formula, symmetry, functional, alloy formation enthalpy from the R-3m parent compounds LiCoO2 and NaCoO2 [meV/atom]
Na2LiCo3O6, C2/m, DFT-PBE, 18.53